Calculated properties

[DFT (r2SCAN)] AlInSi2S6 (P312) (remark: doubtful: it includes the strain energy of another functional's geometry): energy of mixing from InSiS3 and AlSiS3 in the P-31m structure = 8.062 meV/atom